DFT results

r2SCAN+rVV10 run on ScGaBr4 in C2/m finished: electron effective mass along [010] = 0.60 mₑ
r2SCAN meta-GGA run on Bi4CaBaO8 in R3m finished: m_e* (∥ ab) = 0.62 mₑ, effective mass of electrons along the crystallographic c axis = 1.1 mₑ
r2SCAN+rVV10 run on C17H40N8O10 in C2 finished: electron effective mass along [010] = 5.0 mₑ, conduction-band effective mass at 11° from [10−1] = 7.7 mₑ, electron effective mass along a direction 21° from the reciprocal axis c* = 13 mₑ
r2SCAN+U+rVV10 run on TiSe2O5 in C2/c finished: effective electron mass at 17° to the a* axis = 0.50 mₑ, electron effective mass along a direction 17° from [001] = 4.2 mₑ, electron effective mass along [010] = 7.6 mₑ
r2SCAN+U run on UNaGeO5 in C2/c finished: effective mass of electrons along the crystallographic c axis = 2.3 mₑ, electron effective mass along [010] = 4.5 mₑ, electron effective mass perpendicular to the bc plane = 6.9 mₑ
r2SCAN+rVV10 run on NaRb2BAs2 in C2/m finished: electron effective mass perpendicular to the bc plane = 0.46 mₑ, electron effective mass along [010] = 0.60 mₑ, effective mass of electrons along the crystallographic c axis = 0.87 mₑ
r2SCAN+rVV10 run on C2H8CdCl2N4S2 in Pmn21 finished: effective mass of electrons along the crystallographic a axis = 0.78 mₑ, electron effective mass along [010] = 0.92 mₑ, effective mass of electrons along the crystallographic c axis = 3.0 mₑ
r2SCAN+U run on MnInO3 (indium manganite) in P6_3/mmc finished: m_e* (∥ ab) = 0.98 mₑ, effective mass of electrons along the crystallographic c axis = 0.53 mₑ